formula & symmetry & system & method & remark & result \\
\hline
AgCu$_8$In$_3$ & Cm, No. 8 & - & LDA & - & density of states within about 0.4 eV of the Fermi energy 0.365 states/eV per atom \\
TiNbMn$_4$ & P-3m1, No. 164 & - & MS1 & doubtful: the cells may be in different spin or electronic states, so their differences needn't come from the stated change & density of states within about 0.4 eV of the Fermi energy 1.280 states/eV per atom \\
Na$_3$HgF$_6$ & R3, No. 146 & neutral Na-site vacancy (site 1 of 3), simulation box of 30 atoms & r²SCAN+D4 & doubtful: the average over energy may be far from the value at the Fermi level itself, and can even change the other way & density of states within about 0.4 eV of the Fermi energy 0.566 states/eV per atom \\
ScZnGaAl & Pmmm, No. 47 & neutral Sc antisite on the Al site, simulation box of 32 atoms & r²SCAN+SOC & - & density of states within about 0.4 eV of the Fermi energy 0.353 states/eV per atom \\
CaY$_3$Pt$_8$ & P3m1, No. 156 & neutral Y-site vacancy (next to 12 Pt and 4 Y), simulation box of 36 atoms & r2SCAN & - & density of states within about 0.4 eV of the Fermi energy 0.579 states/eV per atom \\
LaYOs$_4$ & F-43m, No. 216 & - & BLYP & - & density of states within about 0.4 eV of the Fermi energy 1.127 states/eV per atom \\
MnCo7 & P4/mmm & neutral Mn vacancy, 32-atom cell & r2SCAN & - & density of states within about 0.4 eV of the Fermi energy 0.726 states/eV per atom; spin polarisation near the Fermi level -62.08 %; total magnetization of the cell 62.05 μ_B; maximum spin magnetic moment on a single atom 3.623 μ_B \\
TiCu$_3$Al$_2$ & P6$_3$/mmc, No. 194 & Al-site Si, 1 out of 12 & HSE06 & - & density of states within about 0.4 eV of the Fermi energy 0.356 states/eV per atom \\